An Al atom (in C4H10AlO; bonded to O and C, and to 2 O of the surface) of the adsorbed product of the step O-H* + AlMe2(OiPr) → O-AlMe(OiPr)* + CH4 on hydroxylated α-Al2O3(0001), with 15.3 bridging OH per nm² (coverage 0.73 per nm²) was studied in PBEsol ΔSCF on r2SCAN+rVV10 geometries (remark: its lab check passed, but had no case like this; its calibration, in a metal, may not carry over; the product may have lower forms), where its Al 2p3/2 binding energy (referenced to the vacuum level of the adsorbate-free surface, calibrated to one measured line) equals 77.26 eV.